compound, space group, system, theory, remark, result
K2MnSe2, "Ibam, orthorhombic", -, DFT-PBEsol, not the ground state, formation energy from the elements -0.87 eV/atom
Cu2Ga2S5Zn, "Cm, monoclinic", +1.2% biaxial strain in the (010) plane, SevenNet-l3i5 (machine-learned potential), -, volume per atom 19.6 Å3/atom
N2STe2Y4, "C2/m, monoclinic", "+1.6% uniaxial strain along [001], other dimensions held", DFT-PBEsol, -, strain energy E_s 1.140 meV atom⁻¹; uniaxial stress (tension positive) 1.120 GPa
CoFeNi2Pt2, "P-6m2, hexagonal", at 6 GPa, DFT-r2SCAN, -, total magnetic moment per atom 1.21 Bohr magnetons per atom
AgCo4Ti5, "P4/mmm, tetragonal", -, DFT-PBEsol, -, a-axis length 2.894 Å; cell parameter along the c axis 16.02 Å; D_calc 7.216 g/cc; mean nearest-neighbour distance 2.563 Å; shortest Ag nearest-neighbour distance 2.877 Å; longest Ag–neighbour distance in the first coordination sphere 2.894 Å
CaHfSe3, "Amm2, orthorhombic", -, WC, doubtful: it includes the strain energy of another functional's geometry, formation energy from the elements -1.40 eV/atom
AgAuCu2, "I-4m2, tetragonal", -, DFT (LDA), -, electronic DOS in a window of about ±0.2 eV centered on the Fermi energy 0.280 states/eV per atom; mean magnitude of the group velocity on the Fermi surface 11.41 10⁵ m/s
HgPb3S2Se2, "R3m, rhombohedral", -, DFT-r2SCAN, -, directionally averaged hole effective mass (harmonic mean) 0.703 m_0
Co3Mo4Rh8Ru, "Cm, monoclinic", -, BEEF-vdW, doubtful: it includes the strain energy of another functional's geometry, formation energy from the elements -0.14 eV/atom
Co4Nb8Sb3Sn, "Cm, monoclinic", -3.6% biaxial strain in the (100) plane, DFT (LDA), -, calculated electronic band gap 0.00 eV
Cd2Cl2Te, "P-3m1, trigonal", -, DFT (LDA), -, electronic DOS in a window of about ±0.2 eV centered on the Fermi energy 0.090 states/eV per atom; shear modulus (VRH average) 18.06 GPa; aggregate Young's modulus Y (VRH) 47.31 GPa; elastic stiffness coefficient c11 76.85 GPa; elastic stiffness coefficient c12 35.99 GPa; elastic stiffness coefficient c13 30.35 GPa
HfRhAgSn, F-43m, -, LAK, -, electronic DOS in a window of about ±0.2 eV centered on the Fermi energy 0.171 states/eV per atom; mean magnitude of the group velocity on the Fermi surface 2.951 10⁵ m/s
Ca2O9SrTl4, "R32, rhombohedral", -, MACE-MPA-0+D3(BJ) (machine-learned potential), -, volume per atom 15.5 Å3/atom
CuScSe2, "R-3m, rhombohedral", -, vdW-DF-cx, -, elastic stiffness coefficient c33 198.8 GPa; elastic stiffness coefficient c44 0.94 GPa; Hill-averaged Poisson ratio 0.409
AsBaCo2Ga, "Cmme, orthorhombic", no spin, N12, doubtful: it includes the strain energy of another functional's geometry, total energy with respect to the ferromagnetically initialised solution 0.77 meV per Co atom
HfSTaTe3, "P3m1, trigonal", -, PET-OMAD-S (machine-learned potential), doubtful: it includes the strain energy of another functional's geometry, formation energy from the elements -0.70 eV/atom